Computed values

Within r2SCAN+rVV10, C12H26N6O8 (space group P-1) is found to have an electron DOS effective mass of 3.0 m₀, an effective density of states in the conduction band at 300 K of 1.3e+20 cm⁻³, an energy distance from the lowest conduction band to the next of 0.19 eV, an effective mass of holes of 17 m₀, a DOS effective mass m*_DOS (holes) of 10 m₀ and an effective valence band density of states (300 K) of 8.3e+20 cm⁻³.
the silver magnesium indium selenide AgMg₂InSe₄ (space group Cm, No. 8) was studied in r2SCAN+rVV10, where its electron DOS effective mass equals 0.15 m₀, its effective density of states in the conduction band at 300 K equals 1.5e+18 cm⁻³, its energy distance from the lowest conduction band to the next equals 1.76 eV, its effective mass of holes equals 0.81 m₀, its DOS effective mass m*_DOS (holes) equals 2.4 m₀ and its effective valence band density of states (300 K) equals 9.5e+19 cm⁻³.
Pu₂Br₃F₂ (space group C2/m, No. 12) was studied in r2SCAN+rVV10, where its electron DOS effective mass equals 9.4 m₀, its effective density of states in the conduction band at 300 K equals 7.2e+20 cm⁻³, its energy difference from the first conduction band to the next with the same spin equals 0.16 eV, its ΔE from CBM to opposite-spin CBM equals 1.49 eV, its effective mass of holes equals 37 m₀ and its DOS effective mass m*_DOS (holes) equals 17 m₀.
Li₃PaI₂Cl₆ (space group C2/m, No. 12) was studied in r2SCAN+rVV10, where its electron DOS effective mass equals 26 m₀, its effective density of states in the conduction band at 300 K equals 3.2e+21 cm⁻³, its energy distance from the lowest conduction band to the next equals 0.24 eV, its effective mass of holes equals 6.5 m₀, its DOS effective mass m*_DOS (holes) equals 7.8 m₀ and its effective valence band density of states (300 K) equals 5.5e+20 cm⁻³.
Cs₄PdP₂S₈ (space group P1̄, No. 2) was studied in r2SCAN+rVV10, where its electron DOS effective mass equals 8.0 m₀, its effective density of states in the conduction band at 300 K equals 5.6e+20 cm⁻³, its energy distance from the lowest conduction band to the next equals 0.96 eV, its effective mass of holes equals 5.5 m₀, its DOS effective mass m*_DOS (holes) equals 5.6 m₀ and its effective valence band density of states (300 K) equals 3.3e+20 cm⁻³.
orthorhombic perovskite NaMgH₃ was studied in r²SCAN, where its electron DOS effective mass equals 0.53 m₀, its effective density of states in the conduction band at 300 K equals 9.6e+18 cm⁻³, its energy distance from the lowest conduction band to the next equals 0.00 eV, its effective mass of holes equals 1.3 m₀, its DOS effective mass m*_DOS (holes) equals 1.4 m₀ and its effective valence band density of states (300 K) equals 4e+19 cm⁻³.
the barium zinc vanadium fluoride BaZnVF₇ (space group P2₁/c, No. 14) was studied in r2SCAN+U, where its electron DOS effective mass equals 16 m₀, its effective density of states in the conduction band at 300 K equals 1.6e+21 cm⁻³, its energy difference from the first conduction band to the next with the same spin equals 0.00 eV, its ΔE from CBM to opposite-spin CBM equals 1.24 eV, its DOS effective mass m*_DOS (holes) equals 18 m₀ and its effective valence band density of states (300 K) equals 1.9e+21 cm⁻³.
Within r2SCAN+U, AgCrF6 (space group P-1) is found to have an electron DOS effective mass of 7.4 m₀, an effective density of states in the conduction band at 300 K of 5e+20 cm⁻³, an energy difference from the first conduction band to the next with the same spin of 0.25 eV, a ΔE from CBM to opposite-spin CBM of 1.80 eV, an effective mass of holes of 5.9 m₀ and a DOS effective mass m*_DOS (holes) of 5.6 m₀.
SnVF4 (space group C2/c) was studied in r2SCAN+U, where its electron DOS effective mass equals 1.7 m₀, its effective density of states in the conduction band at 300 K equals 5.6e+19 cm⁻³, its energy difference from the first conduction band to the next with the same spin equals 1.03 eV, its effective mass of holes equals 22 m₀, its DOS effective mass m*_DOS (holes) equals 20 m₀ and its effective valence band density of states (300 K) equals 2.2e+21 cm⁻³.
the radium calcium magnesium arsenide RaCaMgAs₂ (space group Cmc2₁, No. 36) was studied in r2SCAN+rVV10, where its electron DOS effective mass equals 0.45 m₀, its effective density of states in the conduction band at 300 K equals 7.7e+18 cm⁻³, its energy distance from the lowest conduction band to the next equals 1.15 eV, its effective mass of holes equals 0.47 m₀, its DOS effective mass m*_DOS (holes) equals 0.68 m₀ and its effective valence band density of states (300 K) equals 1.4e+19 cm⁻³.
Within r2SCAN+rVV10, CsKSiSe₂S (space group C2/m, No. 12) is found to have an electron DOS effective mass of 1.3 m₀, an effective density of states in the conduction band at 300 K of 3.9e+19 cm⁻³, an energy distance from the lowest conduction band to the next of 0.67 eV, an effective mass of holes of 3.7 m₀, a DOS effective mass m*_DOS (holes) of 5.7 m₀ and an effective valence band density of states (300 K) of 3.4e+20 cm⁻³.
the barium scandium oxide Ba₂Sc₂O₅ (space group Pnma, No. 62) was studied in r²SCAN, where its electron DOS effective mass equals 0.72 m₀, its effective density of states in the conduction band at 300 K equals 1.5e+19 cm⁻³, its energy distance from the lowest conduction band to the next equals 0.17 eV, its effective mass of holes equals 1.3 m₀, its DOS effective mass m*_DOS (holes) equals 2.1 m₀ and its effective valence band density of states (300 K) equals 7.6e+19 cm⁻³.